Computed values

Ag-substituted Al(111) with 25% Ag in the first atomic layer by r²SCAN+rVV10 (remark: the added element's arrangement is assumed) -> first moment of the d-projected DOS of top-layer Ag, relative to the Fermi level -5.30 eV